First-principles data

Within r2SCAN meta-GGA, Cs2GeTe3O12 (space group R-3m) is found to have a shear modulus of 93 GPa and a Young's modulus of 228 GPa.

kesterite-type Cu2MgSnSe4 (wavelength: 230) was studied in HSE06 with independent particles, at long wavelengths, where its long-wave refractive index by independent particles on HSE06's bands equals 2.65 and its long-wave birefringence by independent particles on HSE06's bands equals 0.016.